Calculated properties

hydroxylated α-cristobalite SiO2(101) with 4.9 single silanols per nm², reaction O-SiH2(NHtBu)* + O3 → O-SiH(NHtBu)(OOOH)* (oxidant's insertion; following O-H* + SiH2(NHtBu)2 → O-SiH2(NHtBu)* + tBuNH2; the grafted Si is bonded to one O of the surface), 1.63 nm² cell | transition-state theory on r2SCAN+rVV10 (remark: not checked against measurements; one determinant describes ozone poorly) | log k (base 10, s⁻¹) referenced to the adsorbed state, T = 300 °C: 11.3 | log k (base 10, s⁻¹) referenced to the adsorbed state, T = 400 °C: 11.3